First-principles data

When a ruthenium substitutional on silicon (RuSi) in CoSi [#198] is calculated with PBEsol + defect scattering theory (remark: not checked against measurements; only the initial slope, as a whole at.% may add far less; may not be converged with the cell's size; it's magnetic in only some functionals), the Δρ0/c in the dilute limit is 1420 μΩ cm per at.%.

We ran ωB97M-V on a saddle from the learned potential OrbMol-v2 on the bimolecular gas-phase insertion step SiF₂ + WO₂Cl₂ → WO₂(SiClF₂)Cl (remark: not checked against measurements; DFT didn't confirm this saddle) and found that its Eel(TS) − ΣE_el(isolated reactants) for the singlet path is -2.1 kJ mol⁻¹.

When an excess nitrogen atom in a-Ti₄₂Si₈N₅₀ (average over simulation cells, zero-point energy not included) is calculated with RPBE on rescaled r2SCAN geometries (remark: not checked against measurements; the glass itself settled at a site, which makes this unsure; a most stable site has a host atom moved to another place, and a lower one may have been missed; exchange with the host's own atoms wasn't searched, and may be easier; for H in metallic glasses such barriers are mostly above the measured ones; a learned potential made the glass), the diffusion energy barrier is 3.07 eV.

We ran PBE0-D3(BJ)//ωB97X-D3(BJ) on the gas-phase insertion Pt(CH3)2(cod) + SiH2 → Pt(SiH2CH3)(CH3)(cod) (cod: 1,5-cyclooctadiene) (remark: the same calculation in ωB97M-V missed its lab check on transition metals' reaction enthalpies) and found that its ΔH_rxn at 298 K is -330.4 kJ mol⁻¹.

When a tungsten substitutional on indium neighboring a vacancy on the zinc sublattice (WIn–VZn) in InGaZnO₄ [#10] (cation-ordered phase, lowest-total-energy configuration at each defect charge) is calculated with HSEsol (remark: not checked against measurements), the charge-state transition level (+1/0) referenced to the VBM is 2.78 eV, the pressure derivative of the (+1/0) level position above the valence-band maximum is -6 meV/GPa and the ∂(E_CBM − ε(+1/0))/∂P is 29 meV/GPa.

When the gas-phase dissociative ionization e⁻ + BrF → Br⁺ + F + 2 e⁻ is calculated with B2GP-PLYP-D3(BJ)//ωB97X-D3(BJ) (remark: not checked against measurements), the Eth (thermochemical, 0 K) is 14.06 eV.

We ran r2SCAN meta-GGA on the CsCl-type RuSi(110) / 4 atomic planes of hcp Ru(0001) / CsCl-type RuSi(110) junction (from bottom to top, 8:15:8 cell coincidence, strain no more than 1.1%, close-packed rows aligned) (remark: an idealized interface) and found that its interlayer spacing (between the lower RuSi and the Ru) is 2.20 Å, its d_min(Si–Ru) between the lower RuSi and the Ru layer is 2.43 Å and its shortest Ru-Ru distance (between the lower RuSi and the Ru) is 2.66 Å.

When substitutional Mg solute on the B site at a coherent (111) twin boundary in BP [#216] (rotation-type twin, total supercell charge -1) is calculated with HSE06 on r2SCAN geometries (VASP) (remark: not checked against measurements; uncertain by about 0.005 eV from the potential step across the fault), the dopant segregation energy at the site closest to the fault plane, taken from the side of the polar fault with the lower dopant energy, negative values meaning segregation is favored is -0.090 eV and the dopant segregation energy at the most favorable site near the fault, taken from the side of the polar fault with the lower dopant energy, negative values meaning segregation is favored is -0.191 eV.

We ran optB88-vdW//rev-vdW-DF2 on H/NiSi(111) (Ni/Si termination, Si precoverage 13.0 nm⁻²) (lateral cell area: 1.54 nm²) (remark: the same calculation in rev-vdW-DF2 missed its lab check on clean surfaces; the search may have missed a lower arrangement of the layer; the clean surface's cell may differ in width) and found that its adsorption energy difference from the bare surface (positive if weaker) is 0.02 eV.

When HfCl4 adsorbed on a full inhibitor layer of benzotriazole (bound by benzotriazole → C6H5N3*; 1.9 per nm²), less one molecule per cell, on Ru (0001), bare (slab cell with a surface area of 1.57 nm²) is calculated with r2SCAN+rVV10, the nearest-neighbour distance from the molecule's Cl to surface Ru is 2.50 Å, the closest approach of the molecule's Hf to any inhibitor N atom is 2.14 Å, the nearest-neighbour distance from the molecule's Hf to surface Ru is 2.63 Å, the height of the precursor's Hf relative to the undisturbed layer's topmost non-H atom is 0.2 Å and the total Bader charge of the adsorbed molecule is -0.22 e.

When the gas-phase dissociative ionization e⁻ + MoMeCl4 → MoMeCl3 + Cl⁺ + 2 e⁻ is calculated with r2SCAN-D4//ωB97X-D3(BJ) (remark: not checked against measurements), the Eth (thermochemical, 0 K) is 15.34 eV.

When the polar orthorhombic Pca2_1 phase of HfO₂ with 12.5% of its cations replaced by La clustered on neighbouring sites and 3.12% of its O sites vacant for charge compensation (zero stress, Hf₂₈La₄O₆₂ supercell, single domain, axis 1 ∥ long axis, axis 3 ∥ P (fluorite reference)) is calculated with DFT (PBEsol) (remark: not checked against measurements; the polar phase is strongly distorted; uncertain, as one strain is very soft; functionals disagree widely), the d33 is -1.1 pm/V.

When the reaction [C6H13S]* + Ru(EtCp)2 → EtCp* + [C6H13S]Ru(EtCp) (Ru(EtCp)2 = bis(ethylcyclopentadienyl)ruthenium) at a full inhibitor layer of hexanethiol (bound by HexSH → C6H13S* + ½ H2; 5.6 per nm²), less one molecule per cell, on bare TiN(100) surface (surface cell area 1.78 nm², p = 10 Pa) is calculated with transition-state theory on r2SCAN+rVV10 (remark: not checked against measurements; from a constrained structure, not a true saddle; with estimated vibrations), the log₁₀ of the Arrhenius prefactor for the surface reaction starting from the adsorbed state, in s⁻¹, at 250 °C is 13.5 and the log10(k/s⁻¹) from the adsorbed state at 250 °C is -43.8.

When the gas-phase reaction InBr2 → InBr + Br is calculated with ωB97M-V//PBE0-D3(BJ) (remark: not checked against measurements), the DH_298 (bond dissociation enthalpy) is 135.4 kJ mol⁻¹, the ΔG (298 K, 1 bar) is 105 kJ mol⁻¹, the ΔG (500 K, 1 bar) is 83 kJ mol⁻¹ and the ΔG (700 K, 1 bar) is 62 kJ mol⁻¹.

When a carbon substitutional on nitrogen neighboring a carbon substitutional on silicon (CN–CSi) in β-Si₃N₄ (charge 0, spin 1/2, on the N site with 3 Si at a mean 1.73 Å, about Cs symmetry, nucleus: N with 3 Si at 1.73 to 1.74 Å, 2.85 Å from the atom with the most spin, mean of 2 alike) is calculated with r2SCAN on HSE06 geometries (remark: in a test radical the isotropic part was over 25% off the all-electron value), the isotropic hyperfine parameter A_iso of ¹⁴N is 7.25 MHz and the nitrogen-14 anisotropic hyperfine parameter (A∥ − a)/2 is 3.20 MHz.

We ran ωB97X-D3(BJ) on the transition state for the gas-phase reaction of SiCl₃(CH₂CH₂CH₃) with Si(OH)(CH₃)(OSiH₃)₂ to give Si(CH₃)(OSiH₃)₂(OSiCl₂(CH₂CH₂CH₃)) and HCl (singlet path; second reactant: a molecular model of a silanol beside a methyl; surface modeled: a low-k organosilicate) and found that its interatomic distance R(H-Cl) of the incipient bond is 1.78 Å and its Mayer bond order (MBO) of the H–Cl bond being formed is 0.33.